Calculated properties

## K4Nb2Si8O23 in P-1, (110) slab, O-terminated, with K, KO, Si and O beneath
r2SCAN meta-GGA results
surface energy: 0.68 J/m²

## Ta3B2 in P4/mbm, aluminum dissolved at low concentration
r2SCAN meta-GGA results
remark: it replaces Ta
heat of solution at saturation: 1.22 eV
change of volume: -3.1 Å³ per solute atom

## ZnInGaO4 in R3m, indium-site titanium, in the growth that favours it most
r2SCAN with HSE06 band edges results
remark: further charges may be stable
formation energy with Fermi level in mid gap: -0.71 eV

## LaZrNi2Ge2 in P-3m1, (0001) slab, Ge-terminated, with Ni beneath and, on the other side, La-terminated, with Ge beneath
r2SCAN meta-GGA results
mean surface energy: 1.43 J/m²
mean tensile surface stress averaged over directions: 0.5 N/m